Computed values

ReNa2O3 (space group P2_1/m)
functional: r2SCAN+rVV10
maximum local moment m_max: 0.83 μB
saturation magnetization: 0.00 T
energy change from FM to the most stable non-FM ordering: -125 meV per magnetic atom

Cd2HgS3 (space group Cc), N_S center
functional: the study of a defect (r2SCAN+rVV10, against HSE06's band edges)
defect formation energy at mid-gap under the most favorable growth conditions: 4.02 eV

ZnHg2S3 (space group Cmc2_1)
functional: a fit to the RPA's screening (on r2SCAN's bands)
screening wave vector: 1.23 Å⁻¹

VTiO4 (space group C222_1)
functional: DFT-HSE06
calculated minimum direct band gap: 2.21 eV
mass density: 4.05 g/cm3
formation energy with respect to competing phases: 29 meV per atom